| Crystal | Space group | Case | Theory | Remark | Result |
|---|---|---|---|---|---|
| SrGeP2O8 | C2/m | -1.2% biaxial strain in the (001) plane | SevenNet-l3i5 (machine-learned potential) | - | energy relative to the unstrained cell 2.426 meV/atom; mean in-plane stress, positive in tension -2.577 GPa |
| intermetallic NpGa3 | P4/mmm | uniaxial [110] strain of +2.25%, laterally clamped | DFT (r2SCAN) | not the ground state | net moment 0.00 μB per atom |